Formula & Symmetry & Case & Functional & Remark & Poisson's ratio (Hill average) & Longitudinal speed of sound in a polycrystal [km/s] & Transverse speed of sound in a polycrystal [km/s] & Elastic Debye temperature [K] \\
\hline
cubic Zr-Mn-Co-Pb compound ZrMnCoPb & F-43m & - & PET-OMat-S (machine-learned potential) & not the ground state & 0.319 & 4.718 & 2.433 & 321.2 \\
C15 ScAl2 & Fd-3m & - & DFT (PBEsol) & - & 0.186 & 7.875 & 4.890 & 614.8 \\
cubic Ti-Pb compound Ti3Pb & Pm-3n & - & MACE-MPA-0 (machine-learned potential) & - & 0.339 & 4.468 & 2.206 & 278.7 \\
cubic Ir-Pb compound IrPb2 & Fm-3m & - & PET-OMAD-S (machine-learned potential) & - & 0.401 & 2.924 & 1.190 & 139.3 \\
orthorhombic ordered Co2FeAl0.5Ga0.5 & Pmmn & (2,2) superlattice & r2SCAN meta-GGA & - & 0.261 & 6.586 & 3.746 & 551.4 \\
cubic nickel digermanide & Fm-3m & - & SevenNet-0 (machine-learned potential) & - & 0.419 & 4.160 & 1.556 & 209.4 \\